First-principles data

Crystal; System; Functional; Remark; ΔEa,app (covered − clean), with gas-phase reference states [eV]
the reaction CH3OH* → CH3* + OH* on Mo(110) precovered with 2.3 (Cp) per nm²; 1.75 nm² cell; r2SCAN+rVV10//rev-vdW-DF2; "the same calculation in rev-vdW-DF2 missed its lab check on clean surfaces' barriers; the clean surface's cell may differ in width"; -0.05
surface reaction CH₃OH(ads) → CH₂OH(ads) + H(ads) on Ru(101̄5) precovered with 1.8 ethylcyclopentadienyl groups per nm²; 1.69 nm² of surface per periodic cell; rev-vdW-DF2; "this method missed its lab check on clean surfaces' barriers; the clean surface's cell may differ in width"; 0.43